First-principles data

Compound  System  Theory  Remark  Shortest bond length O-Al [Å]  Longest bond length O-Al [Å]  Bond length O-Ga (to the adsorbate) [Å]
hydroxylated α-Al2O3(0001), with 15.3 bridging OH per nm²  surface O atom (bonded to 2 Al, and to Ga of the adsorbate; level with the adsorbate-free surface's top heavy atom; one of 2 alike) beside the adsorbed product of the step O-H* + O-GaMe2* → (O)2GaMe* + CH4 (earlier: GaMe3 binds at O-H and loses Me as CH4), coverage 0.73 per nm²  r²SCAN+rVV10  the product may have lower forms  1.78  1.88  1.80